Ir(cyclo[CCH2CH2CHCHCH2CH2CH])(MeCp) adsorbed on Ir(100) | rev-vdW-DF2 (remark: an adsorbate's ring lies on the surface, and has nearly left its metal) | nearest-neighbor distance from adsorbate Ir to surface Ir 2.66 angstrom | shortest C-Ir distance (adsorbate C, surface Ir) 2.06 angstrom | max. C-C bond length (adsorbate) 1.54 angstrom | maximum Ir–C bond distance in the adsorbate 2.23 angstrom